Simulation summary

Formula & Symmetry & System & Method & Calculated band gap E$_{g}$ [eV] \\
\hline
TaCo4Al5 & P4/mmm & +1% biaxial strain in the (001) plane, other dimensions held & HISS & 0.00 \\
Ag$_{8}$Hf & I4/mmm, no. 139 & - & HSE12 & 0.00 \\